Calculated properties

CaPtO3 [Cmcm] | r²SCAN | Pt–O nearest-neighbor distance 2.01 Å | Ca–O nearest-neighbor distance 2.28 Å
Ca$_2$N$_8$Si$_5$ [Cc] | r²SCAN | Si–N nearest-neighbor distance 1.67 Å | Ca–N nearest-neighbor distance 2.31 Å
BaCaFe$_4$O$_8$ [P$\bar{3}$1m] | r²SCAN+U | Fe–O nearest-neighbor distance 1.85 Å | Ca–O nearest-neighbor distance 2.35 Å | Ba–O nearest-neighbor distance 2.95 Å
LiYSiO4 [Pnma] | r²SCAN | Si–O nearest-neighbor distance 1.61 Å | Li–O nearest-neighbor distance 2.16 Å | Y–O nearest-neighbor distance 2.22 Å
ZnC4N6 [Pnma] | r²SCAN+rVV10 | C–N nearest-neighbor distance 1.16 Å | Zn–N nearest-neighbor distance 1.92 Å
AuPS4 [P-1] | r²SCAN+rVV10 | P–S nearest-neighbor distance 2.04 Å | Au–S nearest-neighbor distance 2.35 Å
Ca2Fe9O13 [C2/m] | r²SCAN+U | Fe–O nearest-neighbor distance 1.91 Å | Ca–O nearest-neighbor distance 2.30 Å
CoCsHoSe$_3$ [Cmcm] | r²SCAN+rVV10 | Co–Se nearest-neighbor distance 2.40 Å | Ho–Se nearest-neighbor distance 2.82 Å | Cs–Se nearest-neighbor distance 3.59 Å
O$_6$Se$_2$Zr [P2$_1$/c] | r²SCAN | Se–O nearest-neighbor distance 1.69 Å | Zr–O nearest-neighbor distance 2.06 Å
Ba$_3$CaIr$_2$O$_9$ [C2/c] | r²SCAN | Ir–O nearest-neighbor distance 1.92 Å | Ca–O nearest-neighbor distance 2.24 Å | Ba–O nearest-neighbor distance 2.93 Å
BiTaO4 [Pnc2] | r²SCAN | Ta–O nearest-neighbor distance 1.90 Å | Bi–O nearest-neighbor distance 2.23 Å
rock-salt CdTe | r²SCAN+rVV10 | Cd–Te nearest-neighbor distance 3.02 Å
Ba$_3$O$_{20}$Si$_4$TeZn$_6$ [C2/m] | r²SCAN | Si–O nearest-neighbor distance 1.61 Å | Te–O nearest-neighbor distance 1.89 Å | Zn–O nearest-neighbor distance 1.93 Å | Ba–O nearest-neighbor distance 2.53 Å
Br$_9$Cs$_5$Nb$_2$S$_4$ [Immm] | r²SCAN+rVV10 | distance between nearest sulfur atoms 2.01 Å | Nb–S nearest-neighbor distance 2.50 Å | Nb–Br nearest-neighbor distance 2.70 Å | Cs–Br nearest-neighbor distance 3.49 Å
Ruddlesden–Popper La$_2$Na$_2$O$_{10}$Ti$_3$ | r²SCAN | Ti–O nearest-neighbor distance 1.73 Å | Na–O nearest-neighbor distance 2.27 Å | La–O nearest-neighbor distance 2.55 Å
ScAl(BO3)2 [R-3] | r²SCAN | B–O nearest-neighbor distance 1.38 Å | Al–O nearest-neighbor distance 1.92 Å | Sc–O nearest-neighbor distance 2.14 Å